Calculated properties

## Sc2NiAl8 in P4/mmm, tetragonal, neutral nickel-on-scandium antisite defect, 44-site supercell, all Δμ = 0 relative to the elemental phases
HSE06 hybrid DFT results
remark: doubtful: it includes the strain energy of another functional's geometry
ΔE_f: 1.80 eV

## Au5Ag6Ga in C2/m, monoclinic, neutral silver-on-gold antisite defect (next to 6 Ag, 4 Au and 2 Ga), 36-site supercell, all Δμ = 0 relative to the elemental phases
SOGGA results
remark: doubtful: it includes the strain energy of another functional's geometry
ΔE_f: 0.04 eV

## UAsSb in P4/nmm, tetragonal, neutral antimony-on-arsenic antisite defect, 24-site supercell, all Δμ = 0 relative to the elemental phases
PET-OMat-S (machine-learned potential) results
ΔE_f: 1.07 eV

## LaRh2ZnSi in P4/nmm, tetragonal, neutral interstitial hydrogen atom, 30-site supercell, all Δμ = 0 relative to the elemental phases
r2SCAN meta-GGA results
ΔE_f: 0.08 eV

## TiIr2Ga in I4/mmm, tetragonal, neutral iridium-on-gallium antisite defect, 32-site supercell, all Δμ = 0 relative to the elemental phases
r2SCAN meta-GGA results
ΔE_f: 1.38 eV

## Y4SnPTe2 in P2/m, monoclinic, neutral phosphorus-on-tellurium antisite defect (site 2 of 2), 32-site supercell, all Δμ = 0 relative to the elemental phases
r2SCAN+SOC results
remark: doubtful: it includes the strain energy of another functional's geometry
ΔE_f: -0.24 eV

## TiVGe in I4/mmm, neutral Ti-on-Ge antisite, 30-atom cell, from the pure elements
DFT-LDA results
remark: doubtful: it includes the strain energy of another functional's geometry
ΔE_f: 3.25 eV

## Mg4Au3Ge in P4/mmm, tetragonal, neutral magnesium-on-gold antisite defect (next to 6 Au and 8 Mg), 32-site supercell, all Δμ = 0 relative to the elemental phases
TM results
remark: doubtful: it includes the strain energy of another functional's geometry
ΔE_f: 0.88 eV

## Mg4Zn4S7Se in Pm, monoclinic, neutral zinc vacancy (site 3 of 4), 32-site supercell, all Δμ = 0 relative to the elemental phases
r2SCAN+D4 results
ΔE_f: 4.65 eV

## Au4AlP10 in R3m, rhombohedral, neutral phosphorus vacancy (site 3 of 4), 30-site supercell, all Δμ = 0 relative to the elemental phases
rMS-RPBEl results
remark: doubtful: it includes the strain energy of another functional's geometry
ΔE_f: 1.30 eV

## LiCa2TcH6 in Fm-3m, cubic, neutral interstitial oxygen atom, 40-site supercell, all Δμ = 0 relative to the elemental phases
r2SCAN meta-GGA results
ΔE_f: -3.37 eV

## In5GaSe6 in P3m1, trigonal, neutral indium vacancy (site 2 of 5), 36-site supercell, all Δμ = 0 relative to the elemental phases
BEEF-vdW results
remark: doubtful: it includes the strain energy of another functional's geometry
ΔE_f: 2.16 eV

## SnZnTe2, neutral tellurium vacancy (next to 3 Zn) in a sheet, 36-site supercell, all Δμ = 0 relative to the elemental phases
HSE06 hybrid DFT results
remark: doubtful: it includes the strain energy of another functional's geometry
ΔE_f: 2.61 eV

## Ba2PrSbO6 in R-3, rhombohedral, neutral barium-on-praseodymium antisite defect, 40-site supercell, all Δμ = 0 relative to the elemental phases
GGA-PBEsol results
ΔE_f: 1.96 eV

## Sc3Zn2Ga in P4/mmm, tetragonal, neutral scandium vacancy (next to 4 Ga and 4 Zn), 24-site supercell, all Δμ = 0 relative to the elemental phases
r2SCAN meta-GGA results
ΔE_f: 2.16 eV

## Ru3GaAl2 in Cmmm, orthorhombic, neutral gallium vacancy, 24-site supercell, all Δμ = 0 relative to the elemental phases
PET-OMat-S (machine-learned potential) results
ΔE_f: 3.26 eV

## Y2Ir3GaSi4 in P-4m2, tetragonal, neutral gallium-on-iridium antisite defect (5-fold site), 30-site supercell, all Δμ = 0 relative to the elemental phases
r2SCAN meta-GGA results
ΔE_f: 1.65 eV

## Rh3Co in P63/mmc, neutral Rh vacancy, 24-atom cell, Co-rich
r2SCAN meta-GGA results
ΔE_f: 1.87 eV

## Al6N3P2As in Pm, monoclinic, neutral nitrogen-on-phosphorus antisite defect (site 1 of 2), 24-site supercell, all Δμ = 0 relative to the elemental phases
HSE06 hybrid DFT results
remark: doubtful: it includes the strain energy of another functional's geometry
ΔE_f: -0.58 eV

## W3Mo3Ni2 in P4mm, neutral W-on-Ni antisite (next to 4 Mo and 8 W), 32-atom cell, from the pure elements
HSE06 hybrid DFT results
remark: doubtful: it includes the strain energy of another functional's geometry
ΔE_f: 1.24 eV

## BaNiRuGe2 in I-4m2, tetragonal, neutral ruthenium-on-nickel antisite defect, 25-site supercell, all Δμ = 0 relative to the elemental phases
r2SCAN+rVV10 results
ΔE_f: 0.20 eV

## Ga3PAs2 in Pm, monoclinic, neutral gallium-on-arsenic antisite defect (site 2 of 4), 24-site supercell, all Δμ = 0 relative to the elemental phases
GGA-PBEsol results
remark: doubtful
ΔE_f: 1.64 eV

## TaPt2S3Se3 in P3m1, trigonal, neutral interstitial oxygen atom, 36-site supercell, all Δμ = 0 relative to the elemental phases
MS-B86bl results
remark: doubtful: it includes the strain energy of another functional's geometry
ΔE_f: -0.40 eV

## InGa3Al3N7 in R3m, rhombohedral, neutral aluminum vacancy (site 1 of 3), 42-site supercell, all Δμ = 0 relative to the elemental phases
HSE06 hybrid DFT results
remark: doubtful: it includes the strain energy of another functional's geometry
ΔE_f: 9.29 eV